Simulation summary

When a (100)-oriented HfZrCoSi2 surface in I-4m2, tetragonal (3.8-Å-thick slab) is calculated with r2SCAN meta-GGA, the DOS within ~0.2 eV of E_F is 0.482 states/eV per atom, the spin polarization near E_F is -13.90 % and the largest atomic spin magnetic moment is 1.017 μ_B. We ran r2SCAN meta-GGA on a (001) slab of niobium metal (approximately 14 Å thick) and found that its DOS within ~0.2 eV of E_F is 1.069 states/eV per atom. When La2IrPd in Amm2, orthorhombic is calculated with r2SCAN meta-GGA, the DOS within ~0.2 eV of E_F is 0.554 states/eV per atom and the average band velocity magnitude at E_F is 5.333 10⁵ m/s. We ran optB86b-vdW on a (101) slab of W2Mo (thickness ≈ 12 Å, indexed as {310} in the underlying cubic cell, Cr substituted for the outermost W) and found that its DOS within ~0.2 eV of E_F is 0.840 states/eV per atom, its spin polarization near E_F is 17.93 % and its largest atomic spin magnetic moment is 1.730 μ_B. We ran GGA-PBEsol on the (11-20) surface of CrTi2MoN4 in P3m1 (7.0 Å film) (remark: doubtful: the average over energy may be far from the value at the Fermi level itself, and can even change the other way) and found that its DOS within ~0.2 eV of E_F is 0.620 states/eV per atom. We ran HSE03 on Pd6Ge2As in P-62m and found that its DOS within ~0.2 eV of E_F is 0.161 states/eV per atom. When a (001) slab of Fe2Ir5Ni2 (ca. 11 Å thick, in the ordered crystal's own setting, outermost Fe sites occupied by Mn) is calculated with GGA-PBEsol, the DOS within ~0.2 eV of E_F is 1.210 states/eV per atom, the spin polarization near E_F is 11.09 % and the largest atomic spin magnetic moment is 3.526 μ_B. We ran HSE12 on a (100)-oriented LaAg2Sn2 surface in I4/mmm, tetragonal (9.0-Å-thick slab) (remark: doubtful) and found that its DOS within ~0.2 eV of E_F is 0.442 states/eV per atom. When a (111)-oriented RhIn2 surface in Fm-3m, cubic (14.5-Å-thick slab) is calculated with HISS (remark: doubtful), the DOS within ~0.2 eV of E_F is 0.474 states/eV per atom. When a (010)-oriented Ba2Mg2Ga surface in C2/c, monoclinic (11.1-Å-thick slab) is calculated with GGA-PBEsol, the DOS within ~0.2 eV of E_F is 0.855 states/eV per atom. When a (110)-oriented BaLa3 surface in P4/mmm, tetragonal (7.9-Å-thick slab) is calculated with HISS, the DOS within ~0.2 eV of E_F is 1.422 states/eV per atom. We ran r2SCAN+SOC on the (10-11) surface of Nb7Rh6 in R-3m (4.4 Å film) and found that its DOS within ~0.2 eV of E_F is 1.317 states/eV per atom. We ran r2SCAN-L on a (100)-oriented Nb3Si2 surface in P4/mbm, tetragonal (13.4-Å-thick slab) and found that its DOS within ~0.2 eV of E_F is 0.656 states/eV per atom. We ran SCAN+rVV10 on a (11-20)-oriented PtAu3 surface in P-6m2, hexagonal (8.4-Å-thick slab) (remark: doubtful) and found that its DOS within ~0.2 eV of E_F is 0.393 states/eV per atom. When a (11-20)-oriented Ni2CuAl4 surface in R-3m, rhombohedral (10.1-Å-thick slab) is calculated with optB88-vdW, the DOS within ~0.2 eV of E_F is 0.360 states/eV per atom. We ran r2SCAN+rVV10 on the (100) surface of Ti4NbN4 in I4/m (13.3 Å film) and found that its DOS within ~0.2 eV of E_F is 0.489 states/eV per atom.